{"compound": "intermetallic NiAg (110)", "space_group": "No. 221", "system": "8.5 Å thin film", "method": "PBEsol", "net magnetization [μB per atom]": 0.18}
{"compound": "AlB5O", "space_group": "C2/m", "method": "MACE-MPA-0 (machine-learned potential)", "G_H [GPa]": 82.95, "Hill Young's modulus E_H [GPa]": 216.7, "highest Γ-point phonon frequency of the simulation cell [cm^-1]": 1051, "ΔE_mix vs. R-3m B₆O and R-3m Al₆O [meV per atom]": 175.5, "Voigt-Reuss-Hill Poisson ratio ν_VRH": 0.306, "longitudinal sound speed in the polycrystalline material [km/s]": 10.52}
{"compound": "intermetallic Nb₂W₃ (010)", "space_group": "No. 69", "system": "4.5 Å thin film", "method": "PBE", "mean density of states in a window of roughly ±0.2 eV centred on E_F [states/eV per atom]": 1.202}
{"compound": "Cu3Au-type VPt₃", "system": "Vac_V⁰ defect, periodic cell with 32 atoms", "method": "PBE", "mean density of states in a window of roughly ±0.4 eV centred on E_F [states/eV per atom]": 1.039, "degree of spin polarisation around E_F [%]": 52.62, "net spin magnetisation per cell [Bohr magnetons]": 6.478, "largest on-site spin moment [Bohr magnetons]": 1.487}
{"compound": "La₃YGe₂I₄", "space_group": "No. 6", "method": "PBE+D3(BJ)", "formation energy per atom [eV per atom]": -1.46}
{"compound": "Pb₂Sn₄Se₃Te₃", "space_group": "No. 10", "system": "Bi_Sn defect (site 2 of 2), 1/8 substitution", "method": "revTPSS", "remark": "doubtful: it includes the strain energy of another functional's geometry", "ΔE_sub [eV]": 0.74}
{"compound": "HfSTe", "space_group": "No. 156", "method": "revTPSS", "mean density of states in a window of roughly ±0.4 eV centred on E_F [states/eV per atom]": 0.210}
{"compound": "Bi₂O₂Se", "space_group": "No. 139", "system": "Hf_Bi defect, 1/10 substitution", "method": "SevenNet-0 (machine-learned potential)", "ΔE_sub [eV]": -4.32}
{"compound": "Pt3Te5Se", "space_group": "R3", "method": "PBE", "remark": "doubtful", "mean density of states in a window of roughly ±0.4 eV centred on E_F [states/eV per atom]": 0.406}
{"compound": "YSc4InN6", "space_group": "Cm", "system": "Sn substituting for Sc (site 3 of 4), 1 in 8", "method": "PBEsol", "ΔE_sub [eV]": 5.07}
{"compound": "barium titanium tin oxide Ba₂TiSnO₆", "space_group": "No. 225", "method": "optB86b-vdW", "cell volume per atom [Å3/atom]": 13.5}
{"compound": "intermetallic CaSn (010)", "space_group": "No. 63", "system": "5.7 Å thin film", "method": "PBEsol", "mean density of states in a window of roughly ±0.2 eV centred on E_F [states/eV per atom]": 0.443}
{"compound": "intermetallic Cs₃K", "space_group": "No. 225", "method": "PET-OMAD-S (machine-learned potential)", "mixing energy relative to Cs and K in the Im-3m structure [meV per atom]": -1.643}
{"compound": "indium gallium antimonide InGaSb₂", "space_group": "No. 156", "system": "(11-20) facet, 6.7 Å thin film", "method": "PBEsol", "ionization potential (IP) [eV]": 4.92}
{"compound": "MgGeN₂", "space_group": "No. 166", "system": "O_N defect, 1/14 substitution", "method": "r2SCAN", "ΔE_sub [eV]": -1.09}
{"compound": "cobalt nickel silicide CoNiSi₄", "space_group": "No. 166", "method": "PBE", "lattice constant a [angstrom]": 3.804, "c lattice constant [angstrom]": 18.66, "density ρ [g/cm³]": 4.899, "average nearest-neighbor distance [angstrom]": 2.311, "closest atom–atom distance [angstrom]": 2.295}
{"compound": "Ag₂CdHgAs₂S₆", "space_group": "No. 1", "method": "PBEsol", "remark": "doubtful", "harmonic mean of the directional hole effective masses [m0]": 0.869}
{"compound": "wurtzite ZnSe", "space_group": "P63mc", "system": "(11-20) surface, 4.0 Å film", "method": "PBEsol", "electron affinity (EA) [eV]": 3.25, "observed": "ZnSe (cubic, F-43m): electron affinity = 4.09 eV"}
{"compound": "silver zinc tin oxide Ag₂ZnSnO₄", "space_group": "No. 12", "system": "(010) facet, 4.8 Å thin film", "method": "MACE-MPA-0 (machine-learned potential)", "γ_surf [J/m2]": 0.83}
{"compound": "indium gallium selenide In₂GaSe₄", "space_group": "No. 156", "system": "nanosheet, N = 2 layers", "method": "optB88-vdW", "remark": "doubtful", "cleavage energy E_cl [J/m2]": 0.29}
{"compound": "Pb3Si2C3", "space_group": "P3m1", "method": "rev-vdW-DF2", "mean density of states in a window of roughly ±0.2 eV centred on E_F [states/eV per atom]": 0.197}
{"compound": "PdNi3Si4", "space_group": "Pm", "system": "Zn substituting for Ni (site 3 of 3), 16.7% Zn", "method": "PBE", "mean density of states in a window of roughly ±0.4 eV centred on E_F [states/eV per atom]": 0.331}
{"compound": "WMo₂S₃Se₃", "space_group": "No. 8", "system": "nanosheet, layer count 1", "method": "PET-OMAD-S+D3(BJ) (machine-learned potential)", "cleavage energy E_cl [J/m2]": 0.86}
{"compound": "Ta3Ge5Si", "space_group": "C2", "system": "(001) surface, 13.4 Å film", "method": "r2SCAN", "work function φ [eV]": 4.40}
{"compound": "titanium tantalum silicide TiTaSi₄", "space_group": "No. 22", "system": "(110) facet, 8.3 Å thin film", "method": "r2SCAN", "mean density of states in a window of roughly ±0.2 eV centred on E_F [states/eV per atom]": 0.501}
{"compound": "Hf3Zr2S10", "space_group": "C2/m", "system": "sheet, 1 layer", "method": "PBE+D3(BJ)", "formation energy per atom [eV per atom]": -1.60}
{"compound": "intermetallic PdAu₂In₃", "space_group": "No. 65", "system": "Pt_Pd defect, 1/6 substitution", "method": "PBEsol", "lattice constant a [angstrom]": 9.490, "cell parameter along the b axis [angstrom]": 14.53, "c lattice constant [angstrom]": 3.665, "average nearest-neighbor distance at the 9-coordinate dopant site [angstrom]": 2.849, "per-atom volume change ΔV/V_0 [%]": 0.077}
{"compound": "ZrPI", "space_group": "No. 156", "system": "nanosheet, layer count 1", "method": "PBE+D3(BJ)", "average electron effective mass [m0]": 0.58}
{"compound": "wolframite InTaO₄ (010)", "system": "5.8 Å thin film", "method": "PBEsol", "ionization potential (IP) [eV]": 7.18}
{"compound": "PbSi2Ge3", "space_group": "Imm2", "method": "AM05", "mean density of states in a window of roughly ±0.2 eV centred on E_F [states/eV per atom]": 0.051}
{"compound": "TiMo₃S₄Se₄", "space_group": "No. 25", "method": "rev-vdW-DF2", "mean density of states in a window of roughly ±0.4 eV centred on E_F [states/eV per atom]": 0.359}
{"compound": "indium gallium selenide InGaSe₂", "space_group": "No. 160", "method": "PET-OMAD-S+D3(BJ) (machine-learned potential)", "G_H [GPa]": 19.97, "Hill Young's modulus E_H [GPa]": 50.49, "elastic modulus C11 [GPa]": 79.85, "elastic modulus C12 [GPa]": 28.32, "elastic modulus C13 [GPa]": 16.26, "elastic modulus C33 [GPa]": 51.25}